crystal & symmetry & method & result \\
\hline
V$_{2}$HfSrO$_{8}$ & C2/m & r²SCAN & DOS effective mass m$_{d}$* of the conduction band 1.5 m0; conduction band effective density of states N$_{c}$ at 300 K 4.6e+19 cm^-3; E$_{CB2}$ − E$_{CB1}$ 0.36 eV; m$_{h}$ 2.4 m0; DOS effective mass m*$_{DOS}$ (holes) 3.2 m0; valence band effective density of states N$_{v}$ at 300 K 1.4e+20 cm^-3 \\
C$_{20}$H$_{24}$N$_{4}$O$_{8}$ & P$\bar{1}$ & r²SCAN+rVV10 & DOS effective mass m$_{d}$* of the conduction band 9.1 m0; conduction band effective density of states N$_{c}$ at 300 K 6.9e+20 cm^-3; E$_{CB2}$ − E$_{CB1}$ 0.41 eV; m$_{h}$ 3.3 m0; DOS effective mass m*$_{DOS}$ (holes) 4.1 m0; valence band effective density of states N$_{v}$ at 300 K 2.1e+20 cm^-3 \\
RuRbCsF$_{6}$ & P312 & r²SCAN & DOS effective mass m$_{d}$* of the conduction band 22 m0; conduction band effective density of states N$_{c}$ at 300 K 2.6e+21 cm^-3; energy offset of the next same-spin conduction band 0.00 eV; energy distance to the bottom of the conduction band of opposite spin 1.85 eV; DOS effective mass m*$_{DOS}$ (holes) 16 m0; valence band effective density of states N$_{v}$ at 300 K 1.6e+21 cm^-3 \\
NpCuSe$_{2}$ & P2$_{1}$/c & r²SCAN & DOS effective mass m$_{d}$* of the conduction band 0.29 m0; conduction band effective density of states N$_{c}$ at 300 K 3.8e+18 cm^-3; energy offset of the next same-spin conduction band 0.50 eV; energy distance to the bottom of the conduction band of opposite spin 0.28 eV; m$_{h}$ 1.5 m0; DOS effective mass m*$_{DOS}$ (holes) 1.8 m0 \\
C$_{12}$H$_{10}$O$_{4}$S$_{2}$ & P$\bar{1}$ & r²SCAN+rVV10 & DOS effective mass m$_{d}$* of the conduction band 3.7 m0; conduction band effective density of states N$_{c}$ at 300 K 1.8e+20 cm^-3; E$_{CB2}$ − E$_{CB1}$ 1.14 eV; m$_{h}$ 7.2 m0; DOS effective mass m*$_{DOS}$ (holes) 6.6 m0; valence band effective density of states N$_{v}$ at 300 K 4.2e+20 cm^-3 \\
Li2Mg2(SO4)3 & Pbcn & r²SCAN & DOS effective mass m$_{d}$* of the conduction band 0.58 m0; conduction band effective density of states N$_{c}$ at 300 K 1.1e+19 cm^-3; E$_{CB2}$ − E$_{CB1}$ 0.76 eV; m$_{h}$ 4.1 m0; DOS effective mass m*$_{DOS}$ (holes) 4.2 m0; valence band effective density of states N$_{v}$ at 300 K 2.2e+20 cm^-3 \\
thallous perchlorate & Pnma & r²SCAN & DOS effective mass m$_{d}$* of the conduction band 1.2 m0; conduction band effective density of states N$_{c}$ at 300 K 3.2e+19 cm^-3; E$_{CB2}$ − E$_{CB1}$ 0.00 eV; m$_{h}$ 2.4 m0; DOS effective mass m*$_{DOS}$ (holes) 3.7 m0; valence band effective density of states N$_{v}$ at 300 K 1.8e+20 cm^-3 \\
Zn$_{2}$MgF$_{6}$ & P4$_{2}$/mnm & r²SCAN & DOS effective mass m$_{d}$* of the conduction band 0.50 m0; conduction band effective density of states N$_{c}$ at 300 K 8.9e+18 cm^-3; E$_{CB2}$ − E$_{CB1}$ 1.89 eV; m$_{h}$ 3.4 m0; DOS effective mass m*$_{DOS}$ (holes) 14 m0; valence band effective density of states N$_{v}$ at 300 K 1.3e+21 cm^-3 \\
CaAgRuF6 & P42nm & r²SCAN & DOS effective mass m$_{d}$* of the conduction band 30 m0; conduction band effective density of states N$_{c}$ at 300 K 4.1e+21 cm^-3; energy offset of the next same-spin conduction band 0.00 eV; energy distance to the bottom of the conduction band of opposite spin 1.22 eV; m$_{h}$ 18 m0; DOS effective mass m*$_{DOS}$ (holes) 13 m0 \\
YDyN$_{2}$ & P4/mmm & r²SCAN & DOS effective mass m$_{d}$* of the conduction band 0.59 m0; conduction band effective density of states N$_{c}$ at 300 K 1.1e+19 cm^-3; E$_{CB2}$ − E$_{CB1}$ 0.00 eV; m$_{h}$ 0.49 m0; DOS effective mass m*$_{DOS}$ (holes) 1.2 m0; valence band effective density of states N$_{v}$ at 300 K 3.2e+19 cm^-3 \\
TiCuKBr$_{6}$ & C2 & r²SCAN+rVV10 & DOS effective mass m$_{d}$* of the conduction band 13 m0; conduction band effective density of states N$_{c}$ at 300 K 1.1e+21 cm^-3; E$_{CB2}$ − E$_{CB1}$ 0.01 eV; m$_{h}$ 2.8 m0; DOS effective mass m*$_{DOS}$ (holes) 5.9 m0; valence band effective density of states N$_{v}$ at 300 K 3.6e+20 cm^-3 \\
orthorhombic BaCl2 & Pnma & r²SCAN+rVV10 & DOS effective mass m$_{d}$* of the conduction band 0.69 m0; conduction band effective density of states N$_{c}$ at 300 K 1.4e+19 cm^-3; E$_{CB2}$ − E$_{CB1}$ 0.56 eV; m$_{h}$ 2.5 m0; DOS effective mass m*$_{DOS}$ (holes) 5.9 m0; valence band effective density of states N$_{v}$ at 300 K 3.6e+20 cm^-3 \\
TaInCl$_{6}$ & R$\bar{3}$m & r²SCAN+rVV10 & DOS effective mass m$_{d}$* of the conduction band 8.8 m0; conduction band effective density of states N$_{c}$ at 300 K 6.6e+20 cm^-3; E$_{CB2}$ − E$_{CB1}$ 0.00 eV; m$_{h}$ 1.1 m0; DOS effective mass m*$_{DOS}$ (holes) 3.3 m0; valence band effective density of states N$_{v}$ at 300 K 1.5e+20 cm^-3 \\
Zn$_{2}$CaF$_{6}$ & C2/m & r²SCAN & DOS effective mass m$_{d}$* of the conduction band 0.56 m0; conduction band effective density of states N$_{c}$ at 300 K 1e+19 cm^-3; E$_{CB2}$ − E$_{CB1}$ 3.29 eV; m$_{h}$ 4.2 m0; DOS effective mass m*$_{DOS}$ (holes) 9.2 m0; valence band effective density of states N$_{v}$ at 300 K 7e+20 cm^-3 \\
double perovskite WMnCa$_{2}$O$_{6}$ & - & r²SCAN+U & DOS effective mass m$_{d}$* of the conduction band 4.9 m0; conduction band effective density of states N$_{c}$ at 300 K 2.7e+20 cm^-3; energy offset of the next same-spin conduction band 0.00 eV; m$_{h}$ 5.2 m0; DOS effective mass m*$_{DOS}$ (holes) 7.1 m0; valence band effective density of states N$_{v}$ at 300 K 4.7e+20 cm^-3 \\
CsMnGa2(PO4)3·2H2O & C2/c & r²SCAN+U & DOS effective mass m$_{d}$* of the conduction band 0.30 m0; conduction band effective density of states N$_{c}$ at 300 K 4.1e+18 cm^-3; energy offset of the next same-spin conduction band 1.32 eV; energy distance to the bottom of the conduction band of opposite spin 0.10 eV; m$_{h}$ 33 m0; DOS effective mass m*$_{DOS}$ (holes) 12 m0 \\
VTl$_{2}$NaBr$_{6}$ & R$\bar{3}$ & r²SCAN+U+rVV10 & DOS effective mass m$_{d}$* of the conduction band 2.1 m0; conduction band effective density of states N$_{c}$ at 300 K 7.9e+19 cm^-3; energy offset of the next same-spin conduction band 1.42 eV; energy distance to the bottom of the conduction band of opposite spin 1.26 eV; m$_{h}$ 3.4 m0; DOS effective mass m*$_{DOS}$ (holes) 5.1 m0 \\
Na2HgMnBr6 & R3 & r²SCAN+U+rVV10 & DOS effective mass m$_{d}$* of the conduction band 0.48 m0; conduction band effective density of states N$_{c}$ at 300 K 8.4e+18 cm^-3; energy offset of the next same-spin conduction band 0.57 eV; m$_{h}$ 1.2 m0; DOS effective mass m*$_{DOS}$ (holes) 2.1 m0; valence band effective density of states N$_{v}$ at 300 K 7.8e+19 cm^-3 \\
KBaPSe4 & Pnma & r²SCAN+rVV10 & DOS effective mass m$_{d}$* of the conduction band 0.71 m0; conduction band effective density of states N$_{c}$ at 300 K 1.5e+19 cm^-3; E$_{CB2}$ − E$_{CB1}$ 0.12 eV; m$_{h}$ 0.93 m0; DOS effective mass m*$_{DOS}$ (holes) 2.1 m0; valence band effective density of states N$_{v}$ at 300 K 7.5e+19 cm^-3 \\
In$_{5}$Ba$_{2}$P$_{5}$ & Pnma & r²SCAN+rVV10 & DOS effective mass m$_{d}$* of the conduction band 0.60 m0; conduction band effective density of states N$_{c}$ at 300 K 1.2e+19 cm^-3; E$_{CB2}$ − E$_{CB1}$ 0.00 eV; m$_{h}$ 0.79 m0; DOS effective mass m*$_{DOS}$ (holes) 0.97 m0; valence band effective density of states N$_{v}$ at 300 K 2.4e+19 cm^-3 \\
gadolinium sesquitelluride & Pnma & r²SCAN+rVV10 & DOS effective mass m$_{d}$* of the conduction band 0.43 m0; conduction band effective density of states N$_{c}$ at 300 K 7e+18 cm^-3; energy offset of the next same-spin conduction band 0.46 eV; m$_{h}$ 0.62 m0; DOS effective mass m*$_{DOS}$ (holes) 0.72 m0; valence band effective density of states N$_{v}$ at 300 K 1.5e+19 cm^-3 \\
C$_{13}$H$_{21}$NO$_{4}$S & C2 & r²SCAN+rVV10 & DOS effective mass m$_{d}$* of the conduction band 1.7 m0; conduction band effective density of states N$_{c}$ at 300 K 5.6e+19 cm^-3; E$_{CB2}$ − E$_{CB1}$ 0.52 eV; m$_{h}$ 26 m0; DOS effective mass m*$_{DOS}$ (holes) 16 m0; valence band effective density of states N$_{v}$ at 300 K 1.7e+21 cm^-3 \\
CHN$_{5}$O$_{2}$ & P2$_{1}$ & r²SCAN+rVV10 & DOS effective mass m$_{d}$* of the conduction band 5.3 m0; conduction band effective density of states N$_{c}$ at 300 K 3e+20 cm^-3; E$_{CB2}$ − E$_{CB1}$ 0.02 eV; m$_{h}$ 41 m0; DOS effective mass m*$_{DOS}$ (holes) 28 m0; valence band effective density of states N$_{v}$ at 300 K 3.6e+21 cm^-3 \\
CuSm2RbS4 & Cmcm, #63 & r²SCAN & DOS effective mass m$_{d}$* of the conduction band 0.85 m0; conduction band effective density of states N$_{c}$ at 300 K 2e+19 cm^-3; E$_{CB2}$ − E$_{CB1}$ 0.00 eV; m$_{h}$ 1.5 m0; DOS effective mass m*$_{DOS}$ (holes) 1.7 m0; valence band effective density of states N$_{v}$ at 300 K 5.6e+19 cm^-3 \\